isolated neutral Br–Zr atom pair, lowest electronic state found, head-on collision, vs. center-of-mass energy by scalar-relativistic PBE0 (remark: not checked against measurements) => internuclear separation at closest approach for E = 1000 eV 0.627 Å, internuclear separation at closest approach for E = 3000 eV 0.4492 Å